DFT results

- hexagonal HfCuSn (P6<sub>3</sub>mc): DFT (r2SCAN) net moment 0.0 μB/atom
- orthorhombic barium trisulfide (Aea2): r²SCAN+rVV10 net moment 0.0 μB/atom
- hexagonal Sm<sub>3</sub>TiSb<sub>5</sub> (P6<sub>3</sub>/mcm): DFT (PBEsol) (remark: 4f moments left out) net moment 0.0 μB/atom
- monoclinic Nb<sub>2</sub>Mo<sub>2</sub>C<sub>3</sub> (C2/m): DFT (r2SCAN) net moment 0.0 μB/atom
- Y2MgSe4 (Fd-3m): DFT (r2SCAN) net moment 0.0 μB/atom
- LiAlO2 (P41212): DFT (r2SCAN) net moment 0.0 μB/atom
- tetragonal Sc<sub>5</sub>ZrCo<sub>4</sub> (P4/mmm): DFT (r2SCAN) net moment 0.0 μB/atom
- Mg3CdTe4 (P-43m): r²SCAN+rVV10 net moment 0.0 μB/atom
- orthorhombic La<sub>3</sub>Te (Pnma): DFT (r2SCAN) net moment 0.0 μB/atom
- tetragonal CaCu<sub>9</sub>Cd<sub>2</sub> (P4/mbm): DFT (r2SCAN) net moment 0.0 μB/atom
- orthorhombic bismuth sulphide (Pnma): HSE06+D3 net moment 0.0 μB/atom
- AgInGeSe4 (I-4): r²SCAN+rVV10 net moment 0.0 μB/atom
- Ac3Al2Sn2 (Immm): r²SCAN+rVV10 net moment 0.0 μB/atom
- Ti3IrO (Cmcm): DFT (r2SCAN) net moment 0.0 μB/atom
- hexagonal Sc<sub>5</sub>Tl<sub>4</sub> (P6<sub>3</sub>/mcm): DFT (r2SCAN) (remark: the magnetic order is undecided) net moment 0.1 μB/atom
- monoclinic SrMg<sub>3</sub>SiN<sub>4</sub> (Cm): hybrid DFT (HSE06) net moment 0.0 μB/atom